Calculations on GeInSbSe (space group P3m1) with SevenNet-0+D3(BJ) (machine-learned potential) yield a single-crystal elastic constant C44 of 4.84 GPa and a ν (Hill average) of 0.374. Calculations on In4P2AsSb (space group I-4) with PET-OMAD-S (machine-learned potential) yield a single-crystal elastic constant C44 of 35.72 GPa, a ν (Hill average) of 0.290, a calculated Vickers hardness (empirical relation) of 3.933 GPa, an aggregate compressional wave velocity V_P of 4.081 km/s, a transverse acoustic velocity v_T in polycrystalline form of 2.218 km/s and a θ_D^el of 242.2 K. Calculations on Ti2Nb3CN4 (space group P-6m2) with PET-OMat-S (machine-learned potential) yield a single-crystal elastic constant C44 of 82.84 GPa and a ν (Hill average) of 0.281. Calculations on TaMnFeSn (space group F-43m) with HISS yield a single-crystal elastic constant C44 of 175.9 GPa, a ν (Hill average) of 0.222, an aggregate compressional wave velocity V_P of 6.187 km/s, a transverse acoustic velocity v_T in polycrystalline form of 3.700 km/s and a θ_D^el of 507.9 K. Calculations on Pb2FeO2F2 (space group I4/mmm) with PET-OMat-S (machine-learned potential) yield a single-crystal elastic constant C44 of 23.16 GPa, a ν (Hill average) of 0.347, an aggregate compressional wave velocity V_P of 4.026 km/s, a transverse acoustic velocity v_T in polycrystalline form of 1.947 km/s and a θ_D^el of 257.5 K. Calculations on Bi2STeF2 (space group P3m1) with PET-MAD-S 1.6+D3(BJ) (machine-learned potential) yield a single-crystal elastic constant C44 of 4.14 GPa and a ν (Hill average) of 0.355. Calculations on Cd2MgSTe2 (space group P3m1) with PET-OMat-S (machine-learned potential) yield a single-crystal elastic constant C44 of 10.43 GPa, a ν (Hill average) of 0.350, an aggregate compressional wave velocity V_P of 3.487 km/s, a transverse acoustic velocity v_T in polycrystalline form of 1.676 km/s and a θ_D^el of 176.4 K. Calculations on Cu2HgSiSe4 (space group I-42m) with PBEsol yield a single-crystal elastic constant C44 of 34.48 GPa, a ν (Hill average) of 0.339, an aggregate compressional wave velocity V_P of 4.034 km/s, a transverse acoustic velocity v_T in polycrystalline form of 1.991 km/s and a θ_D^el of 237.3 K. With PET-OMat-S (machine-learned potential), we obtain for W2IrRh (space group P4/mmm) a single-crystal elastic constant C44 of 198.2 GPa, a ν (Hill average) of 0.274, an aggregate compressional wave velocity V_P of 5.360 km/s, a transverse acoustic velocity v_T in polycrystalline form of 2.992 km/s and a θ_D^el of 401.5 K. With PET-OMAD-S (machine-learned potential), we obtain for indium(III) arsenate (space group I41/a) a single-crystal elastic constant C44 of 35.78 GPa, a ν (Hill average) of 0.350, an aggregate compressional wave velocity V_P of 5.857 km/s, a transverse acoustic velocity v_T in polycrystalline form of 2.811 km/s and a θ_D^el of 422.5 K. With PBEsol, we obtain for L21 TiCu2In a single-crystal elastic constant C44 of 91.38 GPa, a ν (Hill average) of 0.330, an aggregate compressional wave velocity V_P of 4.995 km/s, a transverse acoustic velocity v_T in polycrystalline form of 2.519 km/s and a θ_D^el of 343.7 K. With PET-OMAD-S (machine-learned potential), we obtain for ZrSi5C6 (space group R3) a single-crystal elastic constant C44 of 122.0 GPa, a ν (Hill average) of 0.245, an aggregate compressional wave velocity V_P of 9.671 km/s, a transverse acoustic velocity v_T in polycrystalline form of 5.619 km/s and a θ_D^el of 829.9 K. With HSE06, we obtain for Ag2ZrF6 (space group P-31m) (remark: doubtful: the cell is unstable against strain in DFT) a single-crystal elastic constant C44 of 11.99 GPa, a ν (Hill average) of 0.422, an aggregate compressional wave velocity V_P of 3.544 km/s, a transverse acoustic velocity v_T in polycrystalline form of 1.301 km/s and a θ_D^el of 173.1 K. Calculations on ZnAl2HfO6 (space group R3) with MACE-MPA-0 (machine-learned potential) yield a single-crystal elastic constant C44 of 70.41 GPa, a ν (Hill average) of 0.294, an aggregate compressional wave velocity V_P of 6.554 km/s, a transverse acoustic velocity v_T in polycrystalline form of 3.538 km/s and a θ_D^el of 545.1 K. With PET-OMat-S (machine-learned potential), we obtain for NiCu2In (space group P4/mmm) a single-crystal elastic constant C44 of 63.09 GPa, a ν (Hill average) of 0.345, an aggregate compressional wave velocity V_P of 4.574 km/s, a transverse acoustic velocity v_T in polycrystalline form of 2.227 km/s and a θ_D^el of 310.9 K. With PET-OMat-S (machine-learned potential), we obtain for Be2MgCdSe4 (space group I-4) a single-crystal elastic constant C44 of 38.22 GPa, a ν (Hill average) of 0.285, an aggregate compressional wave velocity V_P of 4.662 km/s, a transverse acoustic velocity v_T in polycrystalline form of 2.558 km/s and a θ_D^el of 302.2 K. With PET-MAD-S 1.6 (machine-learned potential), we obtain for Fr2KInH2F4 (space group I4/mmm) a single-crystal elastic constant C44 of 10.80 GPa, a ν (Hill average) of 0.293, an aggregate compressional wave velocity V_P of 2.976 km/s, a transverse acoustic velocity v_T in polycrystalline form of 1.610 km/s and a θ_D^el of 195.0 K. With PET-OMat-S (machine-learned potential), we obtain for YRuRh2C (space group P4/mmm) a single-crystal elastic constant C44 of 119.3 GPa, a ν (Hill average) of 0.281, an aggregate compressional wave velocity V_P of 5.999 km/s, a transverse acoustic velocity v_T in polycrystalline form of 3.312 km/s and a θ_D^el of 451.4 K. With PET-OMAD-S (machine-learned potential), we obtain for CaZn2In (space group P4/mmm) a single-crystal elastic constant C44 of 31.86 GPa, a ν (Hill average) of 0.276, an aggregate compressional wave velocity V_P of 3.699 km/s, a transverse acoustic velocity v_T in polycrystalline form of 2.058 km/s and a θ_D^el of 248.0 K. Calculations on Rb2AsF5 (space group I4mm) with PET-MAD-S 1.6 (machine-learned potential) yield a single-crystal elastic constant C44 of 9.56 GPa, a ν (Hill average) of 0.289, an aggregate compressional wave velocity V_P of 3.061 km/s, a transverse acoustic velocity v_T in polycrystalline form of 1.668 km/s and a θ_D^el of 207.1 K. Calculations on MgCd2Zn2O5 (space group R3m) with PET-MAD-S 1.6 (machine-learned potential) yield a single-crystal elastic constant C44 of 21.53 GPa, a ν (Hill average) of 0.388, an aggregate compressional wave velocity V_P of 5.299 km/s, a transverse acoustic velocity v_T in polycrystalline form of 2.263 km/s and a θ_D^el of 320.2 K. With PET-OMAD-S (machine-learned potential), we obtain for SrCd3S4 (space group P4/mmm) a single-crystal elastic constant C44 of 25.77 GPa, a ν (Hill average) of 0.286, an aggregate compressional wave velocity V_P of 4.489 km/s, a transverse acoustic velocity v_T in polycrystalline form of 2.457 km/s and a θ_D^el of 293.2 K. Calculations on ZrAgZn2 (space group Fm-3m) with HSE06 yield a single-crystal elastic constant C44 of 59.81 GPa, a ν (Hill average) of 0.314, an aggregate compressional wave velocity V_P of 4.511 km/s, a transverse acoustic velocity v_T in polycrystalline form of 2.349 km/s and a θ_D^el of 304.9 K. Calculations on Nb2PbC (space group P63/mmc) with PET-OMat-S (machine-learned potential) yield a single-crystal elastic constant C44 of 71.23 GPa, a ν (Hill average) of 0.270, an aggregate compressional wave velocity V_P of 4.734 km/s, a transverse acoustic velocity v_T in polycrystalline form of 2.658 km/s and a θ_D^el of 344.5 K. With PET-MAD-S 1.6 (machine-learned potential), we obtain for ordered Ga0.5Al0.5Sb (space group I-42d) a single-crystal elastic constant C44 of 35.46 GPa, a highest zone-center phonon frequency of the computed cell of 313.1 1/cm, a ν (Hill average) of 0.272, a calculated Vickers hardness (empirical relation) of 4.063 GPa, an aggregate compressional wave velocity V_P of 4.215 km/s and a transverse acoustic velocity v_T in polycrystalline form of 2.360 km/s. When Ga0.5Al0.5Sb (alloy, F-43m) is measured, the Knoop hardness is 335 kgf/mm² (polycrystal). With PET-OMAD-S (machine-learned potential), we obtain for Ga5PN2Sb2 (space group R3m) a single-crystal elastic constant C44 of 26.60 GPa, a ν (Hill average) of 0.365, an aggregate compressional wave velocity V_P of 4.241 km/s, a transverse acoustic velocity v_T in polycrystalline form of 1.957 km/s and a θ_D^el of 244.8 K. With PBEsol, we obtain for monteponite (cadmium(II) oxide) a single-crystal elastic constant C44 of 46.27 GPa, a ν (Hill average) of 0.351, an aggregate compressional wave velocity V_P of 5.061 km/s, a transverse acoustic velocity v_T in polycrystalline form of 2.426 km/s and a θ_D^el of 345.4 K. In experiments on it, the Debye temperature is 255 K (NaCl structure, diffraction, divalent-ion scattering factors, X-ray Debye-Waller factors). Calculations on VGeP (space group I4mm) with PET-OMAD-S (machine-learned potential) yield a single-crystal elastic constant C44 of 132.4 GPa, a ν (Hill average) of 0.158, an aggregate compressional wave velocity V_P of 7.119 km/s, a transverse acoustic velocity v_T in polycrystalline form of 4.538 km/s and a θ_D^el of 629.5 K. Calculations on Nb4GaGeC2 (space group P-6m2) with PET-OMat-S (machine-learned potential) yield a single-crystal elastic constant C44 of 139.2 GPa, a ν (Hill average) of 0.258, an aggregate compressional wave velocity V_P of 6.542 km/s, a transverse acoustic velocity v_T in polycrystalline form of 3.735 km/s and a θ_D^el of 504.8 K. Calculations on Ba3STe2 (space group I4/mmm) with PET-MAD-S 1.6 (machine-learned potential) yield a single-crystal elastic constant C44 of 14.61 GPa, a ν (Hill average) of 0.242, an aggregate compressional wave velocity V_P of 3.575 km/s, a transverse acoustic velocity v_T in polycrystalline form of 2.087 km/s and a θ_D^el of 201.4 K. With PET-MAD-S 1.6 (machine-learned potential), we obtain for RaMgAsH (space group P3m1) a single-crystal elastic constant C44 of 22.22 GPa, a ν (Hill average) of 0.287, an aggregate compressional wave velocity V_P of 3.470 km/s, a transverse acoustic velocity v_T in polycrystalline form of 1.896 km/s and a θ_D^el of 216.6 K. With PBEsol, we obtain for ilmenite-type zinc metagermanate a single-crystal elastic constant C44 of 26.22 GPa, a highest zone-center phonon frequency of the computed cell of 675.6 1/cm, a ν (Hill average) of 0.363, an aggregate compressional wave velocity V_P of 6.468 km/s, a transverse acoustic velocity v_T in polycrystalline form of 3.001 km/s and a θ_D^el of 467.9 K.